Computed values

transition-state theory on optB88-vdW//r2SCAN+rVV10 (no better than guessing on published processes) gives the initial uptake of tricarbonyl(trimethylenemethane)ruthenium after the inhibitor butanal (100 Pa; a layer with a one-molecule gap in each cell wherever it stays) on bare Ru(0001) versus β-Si3N4(0001) with 6.0 OH and 6.0 NH per nm² (precursor at 10 Pa) (remark: r2SCAN+rVV10 missed its lab check on sticking probabilities; first steps on ideal surfaces, not a film's selectivity; the slab has a lower form; this approach missed its lab check on selectivity; uptake on Ru(0001) is rough; uptake on hydroxylated Si3N4 may be too low) a decimal log of the ratio of uptake rates on Ru(0001) and on OH-terminated Si$_{3}$N$_{4}$ at 150 °C of 8.7.